Computed values

With optB88-vdW//r²SCAN+rVV10, we obtain for the reaction O-[C2H6ClSi]* + Hf(NMe2)4 → O-Hf(NMe2)3* + [C2H6ClSi]NMe2 (Hf(NMe2)4 = tetrakis(dimethylamido)hafnium) at a full inhibitor layer of dichlorodimethylsilane (bound by SiMe2Cl2 + H* → SiC2H6Cl* + HCl; 3.3 per nm²) on amorphous HfO2 with 6.7 OH per 100 Å² of surface (1.19 nm² cell) (remark: not checked against measurements; one patch of a glass that a learned potential made) a ΔE, separated reactants → adsorbed products of 0.72 eV.
Calculations on the reaction O-[C3H9Si]* + AlH3(NMe3) → O-AlH2(NMe3)* + [C3H9Si]H (AlH3(NMe3) = trihydrido(trimethylamine)aluminium) at a full inhibitor layer of (dimethylamino)trimethylsilane (bound by SiMe3(NMe2) + H* → SiC3H9* + C2H7N; 0.7 per nm²) on methyl-functionalized amorphous SiO2 (model of SiOCH) with 2.8 Si-CH3/nm² and 1.4 OH/nm² (1.45 nm² cell, gas at 10 Pa) with transition-state theory on ωB97M-V//r²SCAN+rVV10 (remark: not checked against measurements; an unconfirmed saddle; one patch of a glass that a learned potential made; the slab may have a lower form; with estimated vibrations) yield a log10 of the net rate per site in s⁻¹ at 150 °C, ignoring competing reactions of -6.0, a log10 of the net rate per site in s⁻¹ at 250 °C, ignoring competing reactions of -5.3 and a log10 of the net rate per site in s⁻¹ at 350 °C, ignoring competing reactions of -4.7.